| formula | case | theory | remark | change in specific resistance relative to the clean grain boundary [fΩ m²] | resistance–area product (RA) [fΩ m²] | mean electron reflection probability [%] | Landauer conductance per unit area [×10¹⁵ S/m²] |
|---|---|---|---|---|---|---|---|
| H at the Σ5 (310)[001] symmetric tilt grain boundary in bcc Mo | interstitial, 3.19 solute atoms per nm² | PBEsol + Landauer transport | the same calculation in r2SCAN missed its lab check on pure metals' clean boundaries | 0.063 | 0.700 | 47.0 | 0.6715 |
| Mo at the symmetric (20-21)[1-210] tilt GB in Ru (hcp) | substituting for Ru, 1.39 solute atoms per nm² | r2SCAN + Landauer transport | this method missed its lab check on pure metals' clean boundaries; may not be converged | 0.053 | 0.520 | 43.8 | 0.8436 |